Simulation summary

Calculations on Si-substituted HfO2 with the tetragonal P42/nmc structure and an Si cation fraction of 18.8% (zero stress, one Hf26Si6O64 special quasirandom structure (SQS)) with r2SCAN+rVV10 (remark: not checked against measurements; the tetragonal cell is distorted, and is tetragonal only on average) yield a smallest pseudocubic lattice constant of 4.962 Å, an intermediate-length cell edge in the pseudocubic setting of 5.008 Å and a longest edge of the pseudocubic cell of 5.207 Å.
With r²SCAN, we obtain for antipolar orthorhombic (Pbca) HfO2 with Al on 6.25% of the cation sites and compensating vacancies on 1.56% of the O sites (clamped to the polar phase's (111) plane at -1% biaxial strain, in its own lowest orientation, one quasi-random Hf30Al2O63 cell) (remark: not checked against measurements) a smallest pseudocubic lattice constant of 4.974 Å, an intermediate-length cell edge in the pseudocubic setting of 5.020 Å and a longest edge of the pseudocubic cell of 5.190 Å.
With r²SCAN, we obtain for (Lu, Ta)-codoped t-ZrO2 (P42/nmc) with dopants on 3.12% and 3.12% of cation sites, respectively (zero stress, one Zr30LuTaO64 special quasirandom structure (SQS)) (remark: not checked against measurements) a smallest pseudocubic lattice constant of 5.093 Å, an intermediate-length cell edge in the pseudocubic setting of 5.095 Å and a longest edge of the pseudocubic cell of 5.229 Å.
With LDA, we obtain for Hf0.5Zr0.5O2 in the tetragonal P42/nmc structure with Ga replacing 12.5% of the cations, charge-balanced by vacancies on 3.12% of the O sites (polar-phase (111) in-plane lattice, ε_∥ = +2%, this phase in its lowest-energy epitaxial orientation, single quasirandom Hf14Zr14Ga4O62 supercell) (remark: not checked against measurements; the tetragonal cell is distorted, and is tetragonal only on average) a smallest pseudocubic lattice constant of 5.041 Å, an intermediate-length cell edge in the pseudocubic setting of 5.045 Å and a longest edge of the pseudocubic cell of 5.160 Å.
With PBEsol, we obtain for Hf0.5Zr0.5O2 (Pca2₁) doped with Ce at 6.25% of the cation sublattice (polar-phase (001) in-plane lattice, ε_∥ = 0%, this phase in its lowest-energy epitaxial orientation, single quasirandom Hf15Zr15Ce2O64 supercell) (remark: not checked against measurements) a smallest pseudocubic lattice constant of 5.061 Å, an intermediate-length cell edge in the pseudocubic setting of 5.084 Å and a longest edge of the pseudocubic cell of 5.260 Å.
With r2SCAN+rVV10, we obtain for polar Pca2₁ ZrO2 containing Y on 6.25% of cation sites together with compensating O-site vacancies on 1.56% of O sites (polar-phase (001) in-plane lattice, ε_∥ = 0%, this phase in its lowest-energy epitaxial orientation, single quasirandom Zr30Y2O63 supercell) (remark: not checked against measurements) a smallest pseudocubic lattice constant of 5.076 Å, an intermediate-length cell edge in the pseudocubic setting of 5.112 Å and a longest edge of the pseudocubic cell of 5.281 Å.
Calculations on tetragonal (P42/nmc) Hf0.5Zr0.5O2 with Er on 6.25% of the cation sites and compensating vacancies on 1.56% of the O sites (clamped to the polar phase's (111) plane at +2% biaxial strain, in its own lowest orientation, one quasi-random Hf15Zr15Er2O63 cell) with r2SCAN+rVV10 (remark: not checked against measurements; the tetragonal cell is distorted, and is tetragonal only on average) yield a smallest pseudocubic lattice constant of 5.105 Å, an intermediate-length cell edge in the pseudocubic setting of 5.126 Å and a longest edge of the pseudocubic cell of 5.224 Å.
Calculations on monoclinic (P21/c) ZrO2 with Ga on 6.25% of the cation sites and compensating vacancies on 1.56% of the O sites (clamped to the polar phase's (111) plane at +1% biaxial strain, in its own lowest orientation, one quasi-random Zr30Ga2O63 cell) with r²SCAN (remark: not checked against measurements) yield a smallest pseudocubic lattice constant of 4.961 Å, an intermediate-length cell edge in the pseudocubic setting of 5.133 Å and a longest edge of the pseudocubic cell of 5.291 Å.
Calculations on antipolar orthorhombic Hf0.5Zr0.5O2 (Pbca) with 12.5% of the cations replaced by V and 6.25% of the anions by N (zero stress, one Hf14Zr14V4O60N4 special quasirandom structure (SQS)) with r²SCAN (remark: not checked against measurements) yield a smallest pseudocubic lattice constant of 4.985 Å, an intermediate-length cell edge in the pseudocubic setting of 5.060 Å and a longest edge of the pseudocubic cell of 5.210 Å.
Calculations on tetragonal (P42/nmc) HfO2 with Ti on 12.5% of the cation sites (clamped to the polar phase's (111) plane at -2% biaxial strain, in its own lowest orientation, one quasi-random Hf28Ti4O64 cell) with r2SCAN+rVV10 (remark: not checked against measurements; the tetragonal cell is distorted, and is tetragonal only on average; the atoms moved further after the cell was relaxed, which leaves some stress) yield a smallest pseudocubic lattice constant of 5.015 Å, an intermediate-length cell edge in the pseudocubic setting of 5.023 Å and a longest edge of the pseudocubic cell of 5.209 Å.
With HSE06, we obtain for Sc/Nb co-substituted ZrO2 (monoclinic, P21/c) with cation fractions of 3.12% and 3.12%, respectively (zero stress, one Zr30ScNbO64 special quasirandom structure (SQS)) (remark: not checked against measurements) a smallest pseudocubic lattice constant of 5.142 Å, an intermediate-length cell edge in the pseudocubic setting of 5.189 Å and a longest edge of the pseudocubic cell of 5.319 Å.
With r2SCAN+rVV10, we obtain for tetragonal (P42/nmc) HfO2 doped with Sn on 6.25% of the cation sites, plus uncompensated vacancies on 3.12% of the O sites (zero stress, one Hf30Sn2O62 special quasirandom structure (SQS)) (remark: not checked against measurements) a smallest pseudocubic lattice constant of 5.057 Å, an intermediate-length cell edge in the pseudocubic setting of 5.062 Å and a longest edge of the pseudocubic cell of 5.191 Å.
Calculations on Al-Ta co-doped Pbcn HfO2 (3.12 cat.% Al, 3.12 cat.% Ta) (zero stress, one Hf30AlTaO64 special quasirandom structure (SQS)) with r²SCAN (remark: not checked against measurements) yield a smallest pseudocubic lattice constant of 4.885 Å, an intermediate-length cell edge in the pseudocubic setting of 5.200 Å and a longest edge of the pseudocubic cell of 5.721 Å.
Calculations on antipolar orthorhombic Pbca Hf0.5Zr0.5O2 with a silicon cation fraction of 6.25% (polar-phase (111) in-plane lattice, ε_∥ = +3%, this phase in its lowest-energy epitaxial orientation, single quasirandom Hf15Zr15Si2O64 supercell) with LDA (remark: not checked against measurements) yield a smallest pseudocubic lattice constant of 5.039 Å, an intermediate-length cell edge in the pseudocubic setting of 5.063 Å and a longest edge of the pseudocubic cell of 5.226 Å.
Calculations on (Sc, P)-codoped t-HfO2 (P42/nmc) with dopants on 9.38% and 9.38% of cation sites, respectively (zero stress, one Hf26Sc3P3O64 special quasirandom structure (SQS)) with r2SCAN+rVV10 (remark: not checked against measurements; the tetragonal cell is distorted, and is tetragonal only on average) yield a smallest pseudocubic lattice constant of 5.004 Å, an intermediate-length cell edge in the pseudocubic setting of 5.094 Å and a longest edge of the pseudocubic cell of 5.165 Å.
Calculations on Ba-doped monoclinic ZrO2 (P21/c) with Ba on 6.25% of cation sites and charge-compensating vacancies on 3.12% of O sites (polar-phase (111) in-plane lattice, ε_∥ = +2%, this phase in its lowest-energy epitaxial orientation, single quasirandom Zr30Ba2O62 supercell) with r²SCAN (remark: not checked against measurements) yield a smallest pseudocubic lattice constant of 5.013 Å, an intermediate-length cell edge in the pseudocubic setting of 5.209 Å and a longest edge of the pseudocubic cell of 5.377 Å.
With PBEsol, we obtain for antipolar orthorhombic (Pbca) ZrO2 with Sr on 6.25% of the cation sites and compensating vacancies on 3.12% of the O sites, with the dopants filling adjacent cation planes in turn, normal to the polar phase's c axis (fully relaxed Zr30Sr2O62 supercell) (remark: not checked against measurements) a smallest pseudocubic lattice constant of 5.050 Å, an intermediate-length cell edge in the pseudocubic setting of 5.123 Å and a longest edge of the pseudocubic cell of 5.258 Å.
With r²SCAN, we obtain for non-polar orthorhombic (Pbcn) Hf0.5Zr0.5O2 with Ge on 3.12% of the cation sites and uncompensated vacancies on 1.56% of the O sites (stress-free, one quasi-random Zr16Hf15GeO63 cell) (remark: not checked against measurements) a smallest pseudocubic lattice constant of 4.952 Å, an intermediate-length cell edge in the pseudocubic setting of 5.231 Å and a longest edge of the pseudocubic cell of 5.717 Å.
Calculations on Ti-substituted ZrO2 with the tetragonal P42/nmc structure and an Ti cation fraction of 6.25% (polar-phase (001) in-plane lattice, ε_∥ = -2%, this phase in its lowest-energy epitaxial orientation, single quasirandom Zr30Ti2O64 supercell) with r2SCAN+rVV10 (remark: not checked against measurements) yield a smallest pseudocubic lattice constant of 4.940 Å, an intermediate-length cell edge in the pseudocubic setting of 5.159 Å and a longest edge of the pseudocubic cell of 5.242 Å.
Calculations on antipolar orthorhombic Hf0.5Zr0.5O2 (Pbca) with 3.12 cat.% La, 3.12 cat.% Al and charge-compensating oxygen vacancies (1.56% of O sites) (zero stress, one Hf15Zr15LaAlO63 special quasirandom structure (SQS)) with r²SCAN (remark: not checked against measurements) yield a smallest pseudocubic lattice constant of 5.026 Å, an intermediate-length cell edge in the pseudocubic setting of 5.088 Å and a longest edge of the pseudocubic cell of 5.244 Å.
With r²SCAN, we obtain for HfO2 (Pca2₁) doped with Ce at 6.25% of the cation sublattice (polar-phase (111) in-plane lattice, ε_∥ = -2%, this phase in its lowest-energy epitaxial orientation, single quasirandom Hf30Ce2O64 supercell) (remark: not checked against measurements) a smallest pseudocubic lattice constant of 5.036 Å, an intermediate-length cell edge in the pseudocubic setting of 5.056 Å and a longest edge of the pseudocubic cell of 5.217 Å.
Calculations on (Al,Gd):ZrO2, tetragonal P42/nmc, 3.12% Al plus 3.12% Gd cation-site substitution with compensating vacancies on 1.56% of O sites (zero stress, one Zr30AlGdO63 special quasirandom structure (SQS)) with PBEsol (remark: not checked against measurements) yield a smallest pseudocubic lattice constant of 5.073 Å, an intermediate-length cell edge in the pseudocubic setting of 5.075 Å and a longest edge of the pseudocubic cell of 5.172 Å.
With HSE06, we obtain for (Gd,Ga):ZrO2, tetragonal P42/nmc, 3.12% Gd plus 3.12% Ga cation-site substitution with compensating vacancies on 1.56% of O sites (zero stress, one Zr30GdGaO63 special quasirandom structure (SQS)) (remark: not checked against measurements) a smallest pseudocubic lattice constant of 5.083 Å, an intermediate-length cell edge in the pseudocubic setting of 5.086 Å and a longest edge of the pseudocubic cell of 5.194 Å.
With LDA, we obtain for antipolar orthorhombic Pbca ZrO2 with a titanium cation fraction of 18.8% (zero stress, one Zr26Ti6O64 special quasirandom structure (SQS)) (remark: not checked against measurements) a smallest pseudocubic lattice constant of 4.922 Å, an intermediate-length cell edge in the pseudocubic setting of 4.979 Å and a longest edge of the pseudocubic cell of 5.155 Å.